Calculated properties

* In2Ga3Al3As8 in P3m1, No. 156, ordered, space group P3m1, 40% unlike pairs: HSE12s (remark: doubtful: it includes the strain energy of another functional's geometry) total energy with respect to the P3m1 configuration with 20% unlike-atom pairs -0.011 meV per atom
* MgCd2HgTe4 in P3m1, P3m1 order with 40% unlike pairs: SevenNet-0 (machine-learned potential) total energy with respect to the P3m1 configuration with 20% unlike-atom pairs -2.883 meV per atom
* Mg2CdZnS4 in P3m1, No. 156, ordered, space group P3m1, 30% unlike pairs: r2SCANh (remark: doubtful: it includes the strain energy of another functional's geometry) total energy with respect to the P3m1 configuration with 20% unlike-atom pairs 1.052 meV per atom
* Ga4NP2As in P3m1, No. 156, ordered, space group P3m1, 40% unlike pairs: PET-OMAD-S (machine-learned potential) total energy with respect to the P3m1 configuration with 20% unlike-atom pairs -3.855 meV per atom
* TaMoSi2C4 in P3m1, No. 156, ordered, space group P3m1, 10% unlike pairs: N12-SX (remark: doubtful: it includes the strain energy of another functional's geometry) total energy with respect to the P3m1 configuration with 20% unlike-atom pairs 9.852 meV per atom
* HfWSi2C4 in P3m1, No. 156, ordered, space group P3m1, 10% unlike pairs: PET-OMAD-S (machine-learned potential) total energy with respect to the P3m1 configuration with 20% unlike-atom pairs 2.810 meV per atom